Formula  Symmetry  Case  Method  Result
inverse Heusler Mn2RuSn  -  under biaxial strain of -1% in the (111) plane  r2SCAN+rVV10  mean density of states in a window of roughly ±0.2 eV centred on EF 0.322 states/eV per atom; average vF 4.850 10⁵ m/s; spin polarization near the Fermi level 62.86 %; maximum atom-resolved spin moment 3.970 μ_B
Ag2Si  P4/nmm  -  PBEsol  mean density of states in a window of roughly ±0.2 eV centred on EF 0.396 states/eV per atom
orthorhombic Si6TaWZr  Fmm2  -  r2SCAN  mean density of states in a window of roughly ±0.2 eV centred on EF 0.207 states/eV per atom
tetragonal Ge2LaNi2  I4/mmm  -  optB88-vdW  mean density of states in a window of roughly ±0.2 eV centred on EF 0.815 states/eV per atom
MgYLu2O  P4/mmm  on the lattice of MgYSc2O  PBEsol  mean density of states in a window of roughly ±0.2 eV centred on EF 0.613 states/eV per atom; isotropically averaged Drude plasma energy 3.699 eV; in-plane Drude plasma frequency 3.653 eV; Drude plasma energy ħω_p along the c axis 3.788 eV; ⟨ρλ⟩ (orientational average) 16.15 10⁻¹⁶ Ω m²; resistivity–mean free path product in the basal plane 16.71 10⁻¹⁶ Ω m²
orthorhombic NbRu2Ta2W  Cmmm  at 20 gigapascals  r2SCAN+SOC  mean density of states in a window of roughly ±0.2 eV centred on EF 0.567 states/eV per atom
tetragonal In3Ti  I4/mmm  -  PBEsol  mean density of states in a window of roughly ±0.2 eV centred on EF 0.516 states/eV per atom; average vF 4.354 10⁵ m/s
trigonal CN3Nb2V2  P3m1  -  optB88-vdW  mean density of states in a window of roughly ±0.2 eV centred on EF 0.555 states/eV per atom